Computed values

molybdenum tetrachloride (#71) was studied in r2SCAN+rVV10, where its heat of formation equals -1.2 eV atom⁻¹. Measurements on MoCl4 (phase not stated) find a formation enthalpy of -114.8 kcal/mol, or -0.9956 eV/atom (298 K).
VReRuGe (F-43m) was studied in r²SCAN, where its heat of formation equals -0.3 eV atom⁻¹.
Within r²SCAN, NaRhH6 (#38) is found to have a heat of formation of -0.1 eV atom⁻¹.
Rb2VOF5 (#44) was studied in r²SCAN, where its heat of formation equals -3.0 eV atom⁻¹.
Within r2SCAN+D4, Sb3(C2O4)2Cl5 (#1) is found to have a heat of formation of -1.1 eV atom⁻¹.
NaGaTi2O6 (#25) was studied in r²SCAN, where its heat of formation equals -2.8 eV atom⁻¹.
Within HSE06, NaBe2AlSe4 (#82) is found to have a heat of formation of -0.9 eV atom⁻¹.
Within r²SCAN, BaYCo4P4 (P4/mmm) is found to have a heat of formation of -0.9 eV atom⁻¹.
GdBi3O6 (#13) was studied in r²SCAN, where its heat of formation equals -1.9 eV atom⁻¹.
NbVBC (#63) was studied in r²SCAN, where its heat of formation equals -0.8 eV atom⁻¹.
Within r²SCAN, HfCo2P2 (#62) is found to have a heat of formation of -0.8 eV atom⁻¹.
LiAcSiS4 (#40) was studied in HSEsol, where its heat of formation equals -1.6 eV atom⁻¹.
Si3(NH3)NH4Br7 (#1) was studied in r2SCAN+D4, where its heat of formation equals -0.6 eV atom⁻¹.
Within r²SCAN, Ca2Mn5Sn3 (#139) is found to have a heat of formation of -0.3 eV atom⁻¹.
ZrIrBe (#62) was studied in r²SCAN, where its heat of formation equals -0.8 eV atom⁻¹.
Sc2CdAl (#225) was studied in r²SCAN, where its heat of formation equals -0.4 eV atom⁻¹.
CsK4Cl5 (#129) was studied in r2SCAN+rVV10, where its heat of formation equals -2.3 eV atom⁻¹.
LaGe2 (Fd-3m) was studied in PBE, where its heat of formation equals -0.5 eV atom⁻¹.
PNH2I2 (#8) was studied in rev-vdW-DF2, where its heat of formation equals -0.2 eV atom⁻¹.
Rb2GeCl6 (#225) was studied in r2SCAN+rVV10, where its heat of formation equals -1.7 eV atom⁻¹.
Within r²SCAN, SrCu2Ge2 (#139) is found to have a heat of formation of -0.4 eV atom⁻¹.
PbTh3O7 (P21/m) was studied in r²SCAN, where its heat of formation equals -3.6 eV atom⁻¹.
VTc2Si (#225) was studied in r²SCAN, where its heat of formation equals -0.6 eV atom⁻¹.
Within r2SCAN+U, Ac2MnPdO6 (Fm-3m) is found to have a heat of formation of -2.6 eV atom⁻¹.